crystal	symmetry	case	functional	remark	configurational energy relative to the ordered P1 structure containing 50% unlike pairs [meV per atom]
ordered NiBr0.5Cl1.5	P-1	P-1 ordering, 43% unlike pairs	r²SCAN	doubtful: it includes the strain energy of another functional's geometry	0.829